crystal & symmetry & system & theory & remark & result \\
\hline
monoclinic HfO2 & No. 14 & N–Ta defect pair (N_{O}–Ta_{Hf}), charge +1, spin 1/2, on the O site with 3 Hf at a mean 2.08 Å, about C1 symmetry, nucleus: O with 3 Hf at 2.05 to 2.13 Å, 2.79 Å from the atom with the most spin & HSE06 hybrid DFT & this charge is never the stable one; the sign means little, as η is near 1 & quadrupole coupling eQVzz/h of ¹⁷O 0.62 MHz; field-gradient asymmetry η 0.91 \\
HfSiO4 & I41/amd & B on Si's site next to interstitial H, charge +1, spin 1/2, about C1 symmetry, nucleus: O with 1 B at 1.55 Å and 2 Hf at 2.33 to 2.46 Å, with the most spin & r²SCAN on HSE06 geometries & - & quadrupole coupling eQVzz/h of ¹⁷O -10.9 MHz; net spin on the atom (in its Voronoi cell) 0.735 electrons \\
zircon (ZrSiO4) & - & N–P defect pair (N_{O}–P_{Si}), charge +1, spin 1/2, about Cs symmetry, nucleus: O with 1 Si at 1.63 Å and 2 Zr at 2.12 to 2.32 Å, 2.82 Å from the atom with the most spin, mean of 2 alike & HSE06 hybrid DFT & the sign means little, as η is near 1 & quadrupole coupling eQVzz/h of ¹⁷O -2.75 MHz; field-gradient asymmetry η 0.96 \\
low quartz (SiO2) & - & Zr–Cu defect pair (Zr_{Si}–Cu_{i}), charge +2, spin 1/2, about C1 symmetry, nucleus: O with 1 Si at 1.65 Å, 1 Zr at 2.03 Å and 1 Cu at 2.05 Å, 2.05 Å from the atom with the most spin & r²SCAN on HSE06 geometries & - & quadrupole coupling eQVzz/h of ¹⁷O 3.60 MHz; net spin on the atom (in its Voronoi cell) 0.076 electrons \\
beta-Ga2O3 & No. 12 & Li–Sn defect pair (Li_{Ga}–Sn_{Ga}), charge +1, spin 1, on the Ga site with 4 O at a mean 1.84 Å and the Ga site with 6 O at a mean 2.00 Å, about Cs symmetry, nucleus: O with 2 Ga at 1.89 to 2.01 Å and 1 Li at 1.93 Å, with the most spin, mean of 2 alike & r²SCAN on HSE06 geometries & - & quadrupole coupling eQVzz/h of ¹⁷O -10.8 MHz; net spin on the atom (in its Voronoi cell) 0.750 electrons \\
alpha-Al2O3 & - & N–Zn defect pair (N_{O}–Zn_{Al}), charge -1, spin 1/2, about C1 symmetry, nucleus: O with 3 Al at 1.81 to 1.91 Å and 1 Zn at 2.19 Å, 2.67 Å from the atom with the most spin & r²SCAN on HSE06 geometries & - & quadrupole coupling eQVzz/h of ¹⁷O 2.39 MHz; net spin on the atom (in its Voronoi cell) 0.024 electrons \\
C-type Y2O3 & - & H–O defect pair (H_{i}–O_{i}), charge 0, spin 1/2, about C1 symmetry, nucleus: O with 4 Y at 2.25 to 2.30 Å, 2.77 Å from the atom with the most spin & r²SCAN on HSE06 geometries & this charge is never the stable one & quadrupole coupling eQVzz/h of ¹⁷O -0.91 MHz; net spin on the atom (in its Voronoi cell) 0.040 electrons \\
monoclinic ZrO2 & No. 14 & La–vacancy defect pair (La_{Zr}–Va_{O}), charge -2, spin 1/2, on the O site with 3 Zr at a mean 2.09 Å, about C1 symmetry, nucleus: O with 4 Zr at 2.15 to 2.25 Å, 2.2 Å from the atom with the most spin & r²SCAN on HSE06 geometries & - & quadrupole coupling eQVzz/h of ¹⁷O 0.22 MHz; net spin on the atom (in its Voronoi cell) 0.052 electrons \\
HfZrO4 & No. 7 & Co substitutional on Hf (Co_{Hf}), polar orthorhombic phase, Hf and Zr in alternate (001) planes, charge -2, spin 3/2, about C1 symmetry, nucleus: O with 1 Hf at 2.09 Å, 2 Zr at 2.11 to 2.19 Å and 1 Co at 2.26 Å, 2.26 Å from the atom with the most spin & r²SCAN on HSE06 geometries & the sign means little, as η is near 1 & quadrupole coupling eQVzz/h of ¹⁷O 0.82 MHz \\